{"formula": "MgAg₂", "sg": "Immm", "xc": "r2SCAN", "density of states within about 0.4 eV of the Fermi energy [states/eV per atom]": 0.259}
{"formula": "PtPd₂NiSi₄", "sg": "P4mm", "case": "biaxially strained by -2.4% in the (001) plane", "xc": "r2SCAN", "density of states within about 0.4 eV of the Fermi energy [states/eV per atom]": 0.243}
{"formula": "face-centered cubic indium metal", "xc": "LDA", "density of states within about 0.4 eV of the Fermi energy [states/eV per atom]": 0.433}
{"formula": "TaNbN", "sg": "P3m1", "case": "W dopant on a Ta site (W_Ta), 1 in every 9 substituted", "xc": "r2SCAN", "density of states within about 0.4 eV of the Fermi energy [states/eV per atom]": 0.424}
{"formula": "CaMg4Y", "sg": "F-43m", "case": "Cd substituting for Mg, 1 in 16", "xc": "optB86b-vdW", "density of states within about 0.4 eV of the Fermi energy [states/eV per atom]": 0.783}
{"formula": "WMoSi4", "sg": "C2/m", "xc": "rSCAN", "density of states within about 0.4 eV of the Fermi energy [states/eV per atom]": 0.096}
{"formula": "Mg₂PdAg", "sg": "Cmmm", "case": "biaxially strained by +1.2% in the (110) plane", "xc": "AM05", "density of states within about 0.4 eV of the Fermi energy [states/eV per atom]": 0.354}
{"formula": "Ga", "sg": "Cmce", "case": "Cd substituting for Ga, 1 in 32", "xc": "PBEsol", "density of states within about 0.4 eV of the Fermi energy [states/eV per atom]": 0.225}
{"formula": "IrRh₂Al₃", "sg": "C2/m", "case": "Sn dopant on an Al site (Sn_Al) (next to 2 Ir and 6 Rh), 1 in every 12 substituted", "xc": "TPSS", "density of states within about 0.4 eV of the Fermi energy [states/eV per atom]": 0.356}
{"formula": "palladium diselenide (PdSe₂)", "sg": "Pa-3", "xc": "LAK", "remark": "doubtful: the average over energy may be far from the value at the Fermi level itself, and can even change the other way", "density of states within about 0.4 eV of the Fermi energy [states/eV per atom]": 0.542}
{"formula": "Ta₂WMoC₄", "sg": "C2", "xc": "r2SCAN", "density of states within about 0.4 eV of the Fermi energy [states/eV per atom]": 0.517}
{"formula": "GeSi7", "sg": "R3", "case": "under -1.5% of biaxial strain in the (0001) plane ({111} on the underlying cubic axes)", "xc": "PBEsol", "density of states within about 0.4 eV of the Fermi energy [states/eV per atom]": 0.141}
{"formula": "Co₃NiSi₄", "sg": "R3", "case": "neutral Si vacancy defect (Vac_Si) (next to 6 Co, 1 Ni and 6 Si), supercell of 32 atoms", "xc": "PBE", "remark": "doubtful: the average over energy may be far from the value at the Fermi level itself, and can even change the other way", "density of states within about 0.4 eV of the Fermi energy [states/eV per atom]": 0.376}
{"formula": "Ru₅Pt₃", "sg": "C2", "case": "Au dopant on a Pt site (Au_Pt) (site 1 of 2), x_Au = 8.33%", "xc": "PBEsol", "density of states within about 0.4 eV of the Fermi energy [states/eV per atom]": 1.058}
{"formula": "Na₆ZnSn₂", "sg": "C2/m", "case": "Sb dopant on a Sn site (Sb_Sn), x_Sb = 25%", "xc": "r2SCAN", "density of states within about 0.4 eV of the Fermi energy [states/eV per atom]": 0.200}
{"formula": "Na₄RuPtSb₄", "sg": "P-1", "case": "neutral Pt antisite on the Na site (Pt_Na) (15-fold site), supercell of 30 atoms", "xc": "revTPSS", "density of states within about 0.4 eV of the Fermi energy [states/eV per atom]": 0.466}
{"formula": "ZrMoPt₄Si₆", "sg": "Pm", "xc": "PBEsol", "density of states within about 0.4 eV of the Fermi energy [states/eV per atom]": 0.286}
{"formula": "CoNi", "sg": "R-3m", "xc": "PBEsol", "density of states within about 0.4 eV of the Fermi energy [states/eV per atom]": 1.155, "spin polarization near the Fermi level [%]": -68.27, "highest spin moment of any atom [Bohr magnetons]": 1.706, "experiment": "CoNi (Fm-3m): ordered moment 1.8 μB (for Co, neutron diffraction)"}
{"formula": "Si3C", "sg": "R-3m", "case": "neutral Si vacancy (next to 3 C), 32-atom cell", "xc": "PBEsol", "density of states within about 0.4 eV of the Fermi energy [states/eV per atom]": 0.263}
{"formula": "GaAlNP", "sg": "Pm", "case": "C dopant on a N site (C_N) (next to 3 Al and 1 Ga), 1 in every 8 substituted", "xc": "PBEsol", "density of states within about 0.4 eV of the Fermi energy [states/eV per atom]": 0.100}
{"formula": "pyrite-type NiAs2", "sg": "Pa-3", "case": "neutral Ni vacancy, 24-atom cell", "xc": "PBE", "density of states within about 0.4 eV of the Fermi energy [states/eV per atom]": 0.432}
{"formula": "SnReS₄", "sg": "P-6m2", "case": "I dopant on a S site (I_S) (next to 3 Re), 1 in every 16 substituted", "xc": "PBE+D3(BJ)", "density of states within about 0.4 eV of the Fermi energy [states/eV per atom]": 0.454}
{"formula": "HfTi₇Si₈", "sg": "Fmmm", "case": "neutral Ti vacancy defect (Vac_Ti) (site 2 of 4), supercell of 32 atoms", "xc": "r2SCAN", "density of states within about 0.4 eV of the Fermi energy [states/eV per atom]": 0.557}
{"formula": "Pt₂Ni₂GeSi₃", "sg": "Pm", "xc": "r2SCAN", "density of states within about 0.4 eV of the Fermi energy [states/eV per atom]": 0.238}
{"formula": "ZrTiNbN3", "sg": "Imm2", "case": "neutral Zr-on-Ti antisite, 30-atom cell", "xc": "PW91", "density of states within about 0.4 eV of the Fermi energy [states/eV per atom]": 0.386}
{"formula": "TiSnTe₄", "sg": "P3m1", "case": "Al dopant on a Sn site (Al_Sn), 1 in every 4 substituted", "xc": "PBE+D3(BJ)", "density of states within about 0.4 eV of the Fermi energy [states/eV per atom]": 0.560}
{"formula": "AuCu₃Sn₄", "sg": "P-3m1", "xc": "PBEsol", "density of states within about 0.4 eV of the Fermi energy [states/eV per atom]": 0.312}
{"formula": "Hf₃SSe₂Te₃", "case": "isolated sheet", "xc": "PBE", "remark": "doubtful", "density of states within about 0.4 eV of the Fermi energy [states/eV per atom]": 0.177}
{"formula": "alpha-elemental tin", "sg": "Fd-3m", "case": "neutral Sn vacancy (Vac_Sn), supercell of 32 atoms", "xc": "PBE+U", "density of states within about 0.4 eV of the Fermi energy [states/eV per atom]": 0.351}
{"formula": "copper (Cu)", "case": "Pd substitutional (Pd_Cu), 1 in every 27 substituted", "xc": "LDA", "remark": "doubtful", "density of states within about 0.4 eV of the Fermi energy [states/eV per atom]": 0.270}
{"formula": "rock-salt VC", "sg": "Fm-3m", "case": "neutral C vacancy, 32-atom cell", "xc": "PBEsol", "density of states within about 0.4 eV of the Fermi energy [states/eV per atom]": 0.521}
{"formula": "Sn₂Si", "sg": "Imma", "case": "Al dopant on a Sn site (Al_Sn) (next to 4 Sn), 1 in every 20 substituted", "xc": "PBE", "remark": "doubtful: it relaxed to a cell whose proportions differ from the given one's by over 8%", "density of states within about 0.4 eV of the Fermi energy [states/eV per atom]": 0.176}